{"compound": "m-ZrO2(-111), clean surface", "system": "etch step *ZrF + HF(g) → *ZrF-F + H (on 1 O) (HF splitting its H-F bond; once the site has reacted with 1 HF), lateral cell area of 1.33 nm²", "method": "rev-vdW-DF2//r2SCAN+rVV10", "remark": "not checked against measurements; a higher saddle may lie on the way; the saddle covers only a later part of the step; the saddle covers only part of the step", "activation barrier in the reverse direction [eV]": 0.05}
{"compound": "Si(100)-(2×1) bearing one H and one OH per dimer, with the OH groups lined up along one side of the row", "system": "etch step (*Si)2(*SiH)Si(OH) + HBr(g) → (*Si)2(*SiH)SiBr + H2O(g) (HBr replacing OH), lateral cell area of 1.18 nm²", "method": "rev-vdW-DF2//r2SCAN+rVV10", "remark": "r2SCAN+rVV10 missed its lab check on barriers; a higher saddle may lie on the way; the saddle covers only a later part of the step; the saddle covers only part of the step", "energy barrier of the back reaction from the adsorbed products [eV]": 0.57}
{"compound": "hydroxylated low-cristobalite SiO2(101) with 4.9 non-geminal silanols per nm²", "system": "etch step (*O)3Si(OH) + HCl(g) + H2O(g) → (*O)3SiCl + H2O(g) + H2O(g) (HCl replacing OH, with H2O as the proton's relay), lateral cell area of 1.63 nm²", "method": "HSE06-D3(BJ)//r2SCAN+rVV10", "remark": "r2SCAN+rVV10 missed its lab check on barriers; a higher saddle may lie on the way; the saddle covers only a later part of the step; the saddle covers only part of the step", "energy barrier of the back reaction from the adsorbed products [eV]": 0.37}
{"compound": "hydrogen-passivated (2×1) reconstruction of the silicon (001) surface, outside the reaction site", "system": "reaction Ge2H6(g) → GeH3* + GeH3* (dissociative adsorption; GeH3 goes to the Si atom and GeH3 to the Ge atom) at the two atoms of one dimer (bare Si and bare Ge), 2.36 nm² slab cell", "method": "ωB97M-V//r2SCAN+rVV10", "remark": "r2SCAN+rVV10 missed its lab check on barriers; a lower path may exist; other bonds change too; the product isn't quite the equation's", "ΔE‡_rev [eV]": 1.53}
{"compound": "an O vacancy near the interface of orthorhombic Hf0.5Zr0.5O2(100) on amorphous SiO2", "system": "0.3 Å into the orthorhombic Hf0.5Zr0.5O2 from interface 1, total charge 0, reaction: the O vacancy + H2 → 2 H on its cations", "method": "RPBE", "remark": "one path at one site in one model; the bonds that change differ from those named; not checked against measurements", "energy of the transition state relative to the final state [eV]": 1.66}
{"compound": "N vacancy near the interface of Si3N4 on polar GaN surfaces", "system": "1.4 Å into the amorphous Si3N4 from interface 2, the N face, (000-1), of GaN against Si3N4, total charge +1, reaction: the N vacancy + H2 → 2 H on its cations", "method": "DFT-HSE06", "remark": "one path at one site in one model; the bonds that change differ from those named; not checked against measurements", "energy of the transition state relative to the final state [eV]": 1.17}
{"compound": "NiAl(110) with a terrace Cl coverage of 6.5 nm⁻²", "system": "etch step *NiCl + *Cl → NiCl2(g) (the Ni is an adatom, and takes Cl from the terrace), lateral cell area of 0.92 nm²", "method": "RPBE//r2SCAN+rVV10", "remark": "not checked against measurements; a structure isn't fully relaxed", "energy barrier of the back reaction from the adsorbed products [eV]": 0.18}
{"compound": "OH-covered a-InGaZnO4 with 6.9 OH nm⁻²", "system": "reaction O-H* + O-Zr(NMe2)3* → (O)2Zr(NMe2)2* + HNMe2 (later ligand exchange; following O-H* + Zr(NMe2)4 → O-Zr(NMe2)3* + HNMe2; the grafted Zr is bonded to one O and one OH of the surface), 1.16 nm² slab cell", "method": "rev-vdW-DF2//r2SCAN+rVV10", "remark": "r2SCAN+rVV10 missed its lab check on barriers; a lower path may exist; may be largely strain; one patch of a glass that a learned potential made; other bonds change too; the saddle may be that of another motion", "reverse barrier height with respect to the products in their adsorbed state [eV]": 0.72, "maximum uphill energy along the full pathway through desorption, from any state to any later one [eV]": 0.77}
{"compound": "a Ga dangling bond (backed by two As and one O) near the interface of Al2O3 on cation-terminated In0.5Ga0.5As(001)", "system": "0.5 Å into the In0.5Ga0.5As from interface 2, the lower cation-terminated (001) face of In0.5Ga0.5As against Al2O3, total charge 0, reaction: among the atoms of Ga• + HF, a step that breaks In-As, In-F, Al-O and O-H and forms Ga-F, In-H and Al-F", "method": "RPBE", "remark": "one path at one site in one model; a more direct path may be much lower; the products have a lower arrangement; not checked against measurements", "energy of the transition state relative to the final state [eV]": 0.22}
{"compound": "chlorinated rutile TiO2(110) surface with 2.6 terminal and 2.6 bridging Cl atoms per nm²", "system": "etch step *TiCl + HCl(g) → *TiCl-Cl + H (on 1 O) (HCl splitting its H-Cl bond), lateral cell area of 1.15 nm²", "method": "ωB97M-V//r2SCAN+rVV10", "remark": "not checked against measurements; a higher saddle may lie on the way; includes the strain of a crowded layer; other bonds change too; sensitive to the slab's thickness; the product isn't quite the equation's; the saddle covers only a later part of the step; the saddle covers only part of the step", "activation barrier in the reverse direction [eV]": 0.54}
{"compound": "a C dangling bond (backed by three Si) near the interface of Al2O3 on 4H-SiC(0001)", "system": "1.0 Å into the 4H-SiC from interface 2, the C face, (000-1), of 4H-SiC against Al2O3, total charge 0, reaction: among the atoms of C• + H2, a step that breaks C-H and Al-H and forms C-H, Al-H and Al-H", "method": "RPBE", "remark": "one path at one site in one model; a more direct path may be much lower; an end point may not be fully relaxed; more than one step, with one saddle converged; the same calculation in HSE06 missed its lab check", "energy of the transition state relative to the final state [eV]": 0.96}
{"compound": "Si4O5N2 on Si(001)", "system": "Si dangling bond (backed by three Si, a centre of the Pb family) near the interface, 0.9 Å into the Si from interface 1, total charge 0, reaction: Si• + H2 → Si-H + H", "method": "HISS", "remark": "one path at one site in one model; the released atom ends up bonded, not free; the same calculation in HSE06 missed its lab check", "energy of the transition state relative to the final state [eV]": 0.42}
{"compound": "Ru(0001) with 1.0×10¹⁴ F/cm² on its terrace", "system": "etch step *RuO3 + *F → RuO3F(g) (the Ru is an adatom, and takes F from the terrace), lateral cell area of 1.01 nm²", "method": "rev-vdW-DF2//r2SCAN+rVV10", "remark": "not checked against measurements; a structure isn't fully relaxed; its electronic state is in doubt; other bonds change too", "energy barrier of the back reaction from the adsorbed products [eV]": 0.16}
{"compound": "oxygen vacancy near the a-Al2O3/a-InGaZn4O7 interface", "system": "1.4 Å into the amorphous InGaZn4O7 from interface 2, total charge +1, reaction: H in the O vacancy → the vacancy + H on a nearby anion", "method": "DFT-r2SCAN", "remark": "one path at one site in one model; the products have a lower arrangement; not checked against measurements", "energy of the transition state relative to the final state [eV]": 0.77, "reaction energy [eV]": 0.92}
{"compound": "unsaturated bond on a Si atom bonded to three other Si atoms, close to the interface of HfSiO4 on Si(001)", "system": "0.5 Å into the Si from interface 2, the lower (001) face of Si against HfSiO4, total charge +1, reaction: Si-H + H on an anion → bare Si + H2", "method": "DFT-HSE06", "remark": "one path at one site in one model; the H2 is bound to the site; this method missed its lab check", "energy of the transition state relative to the final state [eV]": 0.06}
{"compound": "normal Ge–Ge bond close to the interface between a nitrided GeO2 film and a (001)-oriented Ge substrate", "system": "1.1 Å into the Ge from interface 2, total charge +1, reaction: Ge-H-Ge → Ge-Ge + H on a nearby anion", "method": "DFT-HSE06", "remark": "one path at one site in one model; the products have a lower arrangement; not checked against measurements", "energy of the transition state relative to the final state [eV]": 2.46, "reaction energy [eV]": -0.69}